Simulation summary

Calculations on V2CoRh9 (P4/mmm) with r2SCAN yield a DOS at the Fermi level of 0.72 per eV per atom.

Calculations on ZnCuIr2Sc4 (#166) with r2SCAN yield a DOS at the Fermi level of 0.60 per eV per atom.

With r2SCAN, we obtain for La2Nb2O5Se2 (I4/mmm) a DOS at the Fermi level of 0.19 per eV per atom.

Calculations on Pt3Ni4Mo (#139) with r2SCAN yield a DOS at the Fermi level of 0.93 per eV per atom.